According to r²SCAN, a (112̄0)-oriented surface of Pt₃Ag₂Au₃B (P6̄2m, hexagonal) (remark: perhaps lowered by a distortion) has a γ_surf of 0.88 J m⁻².
According to B3LYP, Li₇Ge₂B₃O₁₂ (I4̄, tetragonal) has a calculated direct band gap of 6.80 eV, a calculated band gap with SOC of 6.53 eV and a theoretical density of 3.27 g/cc.
At the r²SCAN level, a (001)-oriented surface of HfTiSiN₄ (P4₁22, tetragonal) shows a γ_surf of 1.56 J m⁻².
According to r²SCAN, RbSc₃Zr₄B₁₂O₂ (P6̄m2, hexagonal) has a magnetic moment of 0.00 Bohr magnetons per atom.
According to r²SCAN, Mg₁₅Si (P6̄m2, hexagonal) has a modulus of elasticity in shear of 18 GPa and an E of 47 GPa.
According to r²SCAN, a (100)-oriented surface of K₂AuBi (Cmcm, orthorhombic) has an E_vac − E_VBM of 1.93 eV.
At the r²SCAN level, a (211)-oriented surface of A15 Zr₃Sn shows a γ_surf of 1.53 J m⁻².
At the r²SCAN level, Pb₆Zr₁₅N₁₀ (P3̄m1, trigonal) shows an E_form of -1.32 eV/atom.